[r²SCAN] Gd2AsF3 in P-3m1: E_f = -3.39 eV/atom
[GGA-PBE] Nb2Ir2BeGa2 in P-4m2, #115: E_f = -0.43 eV/atom
[r²SCAN] Ta2VB4C in P63/mmc, #194: density = 10.68 g/cm3, formation energy with respect to competing phases = 23 meV atom⁻¹, crystal binding energy relative to isolated atoms = 7.34 eV/atom, DOS(E_F) = 0.24 per eV per atom
[r2SCAN+U] Fe3Cr3O8 in Pmma, #51: average volume per atom = 10.7 Å³/atom
[r²SCAN] aluminum tantalate in Pnc2, #30: incompressibility = 224 GPa
[r²SCAN] antiperovskite Co3SnC in Pm-3m, #221: max. atomic moment = 0.97 μ_B, J_s = 0.60 T, absolute value of the spin polarization at E_F = 43 %, ferromagnetic stabilization energy relative to the lowest competing magnetic order = 46 meV per magnetic atom
[r²SCAN] K2MgSnS4 in I-4, #82: average volume per atom = 28.1 Å³/atom
[HSEsol] CsYSiS4 in P212121, #19: computed minimum vertical gap between the valence and conduction bands = 3.89 eV, density = 3.41 g/cm3, formation energy with respect to competing phases = -45 meV atom⁻¹ [expt.: CsYSiS4 (orthorhombic): density 3.389 g/cm³ (calculated from X-ray cell)]
[r²SCAN] CaEuAuN in Cmcm, #63: average volume per atom = 20.4 Å³/atom
[r2SCAN+rVV10] CsMn2PSe in I4mm, #107: average volume per atom = 25.2 Å³/atom
[r2SCAN+U] BaNiO2 in P212121, #19: net magnetization = 0.00 μB/atom
[r2SCAN+rVV10] Si4BiAs5 in P-3m1, #164: incompressibility = 35 GPa
[r2SCANh] AgAl3S5 in Cm, #8: average volume per atom = 21.7 Å³/atom
[r²SCAN] CsKCo2O5 in R-3m, #166: computed minimum vertical gap between the valence and conduction bands = 1.23 eV
[optB86b-vdW] cesium tetrabromopalladate(II) in P4/mmm, #123: E_f = -1.23 eV/atom
[r²SCAN] SrMn2Ge2 in I4/mmm, #139: average volume per atom = 20.3 Å³/atom